LaMgPt2Ga2 (P-3m1, No. 164) by r2SCAN -> interband ε2 (3 eV) 12, interband ε2 (5 eV) 8.0
SrMo3O6(PO4)2 (P21/m, No. 11) by HSE06 -> theoretical band gap 2.26 eV
Rb2TlNpBr6 (P21/c, No. 14) by r2SCAN+U -> magnetisation 0.12 T
Li4CaBi2 (R-3m, No. 166) by r2SCAN shifted to the HSE06 gap + SOC -> theoretical onset above band gap 0.67 eV, onset of direct absorption at 10 per μm 1.82 eV, direct absorption at 589 nm 24 per μm, efficiency of an ideal solar cell 0.5 μm thick by direct absorption 6.8 %
MnTaNbO6 (P21212, No. 18) by r2SCAN+U -> volume 11.8 Å³ per atom
Fr3YbF6 (R-3m, No. 166) by HSE06 -> theoretical band gap 6.61 eV
Rb2TlV2F7 (I4/mmm, No. 139) by HSE06 -> theoretical least direct gap 2.86 eV, theoretical band gap with spin-orbit coupling 2.54 eV
La8MgGa2 (Immm, No. 71) by r2SCAN -> interband ε2 (0.5 eV) 96, interband ε2 (0.75 eV) 64, interband ε2 (1 eV) 51, interband ε2 (1.25 eV) 40, interband ε2 (1.5 eV) 35, interband ε2 (2 eV) 24
BaCrS3 (Pnma, No. 62) by r2SCAN -> quadrupole coupling size (Cr) 9.22 MHz, highest NQR line (Cr) 4.61 MHz
YIr2Ga5 (Immm) by r2SCAN -> mean Bader charge (Y) 1.81 e, mean Bader charge (Ir) -1.60 e, mean Bader charge (Ga) 0.28 e
Zr5Co3 (P63/mcm, No. 193) by r2SCAN -> states at the Fermi level 0.79 per eV per atom
BaYFe2O5 (Pmma, No. 51) by HSE06 -> theoretical least direct gap 2.00 eV
CaScO(BO3) (Pnma, No. 62) by HSE06 -> theoretical least direct gap 6.19 eV, theoretical band gap with spin-orbit coupling 6.19 eV
GaAs (P42/mnm, No. 136) by r2SCAN+rVV10 -> theoretical least direct gap slope with log volume -7.80 eV, hydrostatic bulk modulus 68.4 GPa [measured: GaAs (zincblende, F-43m): bulk modulus 75.5 GPa (300 K)]
Nb6PtAu (Pm-3, No. 200) by r2SCAN -> states at the Fermi level 1.25 per eV per atom
MnFeIrAl (F-43m, No. 216) by r2SCAN -> electrons per atom (filled shells, Mn 3d) 5.6, band centre from the Fermi level (filled shells, Mn 3d) -2.77 eV, electrons per atom (filled shells, Fe 3d) 6.9, band centre from the Fermi level (filled shells, Fe 3d) -2.11 eV, electrons per atom (filled shells, Ir 5d) 8.2, band centre from the Fermi level (filled shells, Ir 5d) -3.51 eV
La6BiAs2P3 (C2/m) by r2SCAN+rVV10 -> shear modulus 42.7 GPa, Young's modulus 107 GPa, Poisson ratio 0.25, density 6.01 g/cm³, hydrostatic bulk modulus 70.4 GPa, universal anisotropy index 0.83
LiYNpS4 (Imma, No. 74) by r2SCAN+rVV10 -> sizes of spin moments (with spin-orbit coupling, Np) 2.78 μB
B2 FeCo (Pm-3m) by r2SCAN (remark: metallic, and in good metals electrons carry most of the heat) -> electronic thermal conductivity by Wiedemann Franz at 300 K (PBEsol) 310 W/(m K), bulk over shear modulus 1.70, longitudinal sound speed 6.56 km/s, transverse sound speed 3.77 km/s, mean sound speed 4.19 km/s, Debye temperature 553 K, minimum lattice thermal conductivity 1.5 W/(m K)
ScNi5P2 (Immm) by r2SCAN -> elastic constant (C44) 53.9 GPa, elastic constant (C55) 97.3 GPa, elastic constant (C66) 81.2 GPa
CaMg2Zn2Ga2 (R-3m, No. 166) by r2SCAN -> resistivity times mean free path along worst axis 31.2 ×10⁻¹⁶ Ω m²
Pd8In2S (P4/mmm, No. 123) by r2SCAN -> permittivity at 633 nm (ε1) -9.1, permittivity at 633 nm (ε2) 24
Ca3In2Ga4 (C2/m, No. 12) by r2SCAN -> unscreened plasma energy of free electrons 3.37 eV, least unscreened plasma energy over polarisations 2.45 eV, lowest plasmon 12.40 eV, sunlight absorbed by an opaque piece 43 %, daylight through a 10 nm film 18 %, width of hyperbolic range 0.00 eV
Ba5AgGa2 (I4/mcm) by r2SCAN -> width of hyperbolic range 0.00 eV, mean interband ε2 from 800 to 2500 nm 27
VPd6Au2 (P-62m) by r2SCAN -> sizes of spin moments (with spin-orbit coupling, V) 0.94 μB
BaMn2F6 (P-31m, No. 162) by r2SCAN+U -> electron density of states mass 0.34 m_e, effective density of conduction states at 300 K 4.9e+18 per cm³, distance to the next conduction band of its spin 2.55 eV, distance to the conduction bottom of the other spin 0.63 eV, hole mass 11 m_e, hole density of states mass 9.7 m_e
Li3YPu2Te6 (C2/m) by r2SCAN+rVV10 shifted to the HSE06 gap -> refractive index at 589 nm (at 10° from c) 2.93, refractive index at 589 nm (at 19° from a) 3.12, refractive index at 589 nm (at 17° from b) 3.17
BaLa4Se5 (C2/m, No. 12) by r2SCAN+rVV10 -> mean Bader basin volume (Ba) 26.6 Å³, mean Bader basin volume (La) 23.9 Å³, mean Bader basin volume (Se) 34.2 Å³
KCrSnS4 (Pm, No. 6) by r2SCAN -> distance to the next valence band of its spin 0.00 eV
MnCu3 (Pm-3m, No. 221) by r2SCAN -> reflectance (450 nm) 61 %, reflectance (550 nm) 51 %, reflectance (633 nm) 47 %, reflectance (650 nm) 49 %
C8H4O4Zn (P21/c, No. 14) by r2SCAN+rVV10 shifted to the HSE06 gap -> refractive index at long wavelengths 1.78, electronic permittivity 3.16, refractive index at 589 nm 1.82, birefringence at long wavelengths 0.194, birefringence at 589 nm 0.211, Abbe number 25
ZnIn (P63/mmc, No. 194) by r2SCAN -> bulk modulus 55 GPa